Computed values

| compound | space group | method | result |
|---|---|---|---|
| TiNbGe2Sb2 | P4mm | r2SCAN | imaginary part of the interband dielectric function at 3 eV 26; imaginary part of the interband dielectric function at 5 eV 15 |
| InBrCl2 | P-1 | r2SCAN+rVV10 shifted to the HSE06 gap | direct optical absorption onset E_onset at 1 μm⁻¹ 4.42 eV; calculated optical absorption onset relative to Eg 0.07 eV; direct optical absorption onset E_onset at 10 μm⁻¹ 4.82 eV; α at 589 nm (direct transitions only) 0.00 per μm; ideal solar cell efficiency for a 0.5 μm thick absorber with direct absorption only 0.0 % |